RhBiS2 (R-3m, #166) | HISS | electronic density of states near the Fermi level (within about 0.4 eV): 0.117 states/eV per atom | polycrystalline shear modulus in the Voigt-Reuss-Hill approximation: 27.51 GPa | VRH-averaged elastic modulus E: 75.71 GPa | single-crystal elastic constant C11: 156.5 GPa | single-crystal elastic constant C12: 76.00 GPa | single-crystal elastic constant C13: 53.34 GPa
La2InGe(010) surface (Amm2, #38), 6.9-Å-thick slab | HSEsol (remark: doubtful: the cell's symmetry or starting geometry may have kept it from a lower structure) | WF: 3.27 eV